Calculations on the neutral V_Zr defect in Y₃ZrO [Pm-3m, no. 221] (40-atom host supercell) with DFT-HSE06 yield a density of states within about 0.4 eV of the Fermi level of 0.976 states/eV per atom.
Calculations on PtCu₆ [R-3, no. 148] with PET-OMAD-S (machine-learned potential) yield a formation energy of -0.08 eV/atom.